Calculations on Ag3Se4Cl in R3m with r²SCAN+rVV10 yield a mass density of 5.27 g/cc, a formation energy ΔE_cp relative to the most competing phases of 88 meV per atom and an atomization energy per atom of 2.85 eV per atom.
With r²SCAN+rVV10, we obtain for LiMgCl3 in P-31m a mass density of 2.05 g/cc and an atomization energy per atom of 3.58 eV per atom.
With DFT-r2SCAN, we obtain for VIrGe in Pnma (no spin) a mass density of 12.11 g/cc, an atomization energy per atom of 5.57 eV per atom and a D(E_F) of 0.44 per eV per atom.
With optB86b-vdW, we obtain for LiBiTeO6 in R3 a mass density of 5.93 g/cc and a formation energy ΔE_cp relative to the most competing phases of 179 meV per atom.
Calculations on PbGeS2 in P2_1/m with rev-vdW-DF2 yield a mass density of 6.01 g/cc and a formation energy ΔE_cp relative to the most competing phases of 51 meV per atom.
Calculations on Ca2Y3Pb3 in P6_3/mcm with DFT-PBE yield a mass density of 6.56 g/cc, an atomization energy per atom of 3.70 eV per atom and a D(E_F) of 0.42 per eV per atom.
Calculations on ThN2H2 in P-3m1 with r²SCAN+rVV10 yield a mass density of 6.69 g/cc and an atomization energy per atom of 5.14 eV per atom. Measurements on ThN2H2 (R-3m) find a density of 6.97 g/cm³ (powder, directly measured, not X-ray).
Calculations on Tl3GaS3 in Cmc2_1 (no spin) with optB86b-vdW yield a mass density of 6.76 g/cc.
With DFT-r2SCAN, we obtain for kyawthuite (BiSbO4) a mass density of 8.31 g/cc, a formation energy ΔE_cp relative to the most competing phases of -73 meV per atom and an atomization energy per atom of 4.21 eV per atom.
With DFT-r2SCAN, we obtain for La3ZnO5Cl in P4/nmm a mass density of 6.15 g/cc, a formation energy ΔE_cp relative to the most competing phases of 50 meV per atom and an atomization energy per atom of 6.05 eV per atom.
With DFT-r2SCAN, we obtain for TlVO2(SeO3) in Pna2_1 a mass density of 5.61 g/cc, a formation energy ΔE_cp relative to the most competing phases of -17 meV per atom and an atomization energy per atom of 4.55 eV per atom. In the lab, it shows a density of 5.616 g/cm³ (single crystal, calculated from X-ray cell, X-ray diffraction).
Calculations on YPt2Si in Pnma with DFT-r2SCAN yield a mass density of 12.07 g/cc, a formation energy ΔE_cp relative to the most competing phases of -3 meV per atom, an atomization energy per atom of 6.28 eV per atom and a D(E_F) of 0.37 per eV per atom.